Calculated properties

Na6SnSb (P-3m1) by r2SCAN => V/N 30.1 Å³/atom
rhombohedral Ag2 Ra1 Rb4 Sr1 (R3m) by r2SCAN+rVV10 => V/N 62.9 Å³/atom
monoclinic Ca1 Fe1 Li1 N2 (P21/c) by r2SCAN => V/N 11.5 Å³/atom
rhombohedral Al2 Cu4 Pd1 (R-3m) by PBEsol => V/N 12.6 Å³/atom
tetragonal Co2 Cs1 Sb2 (I4/mmm), no spin by r2SCAN => V/N 25.7 Å³/atom
hexagonal Ag5 Yb1 (P63mc) by r2SCAN => V/N 19.6 Å³/atom
orthorhombic Ga1 Li1 O4 Ti1 (Imma) by r2SCAN => V/N 9.9 Å³/atom
tetragonal As1 Ca1 Sn1 (P4/nmm) by PBEsol => V/N 26.3 Å³/atom